First-principles data

Tl2CdSc2Te5 [P3m1] was studied in DFT-HSE06, where its volume equals 32.6 Å³/atom.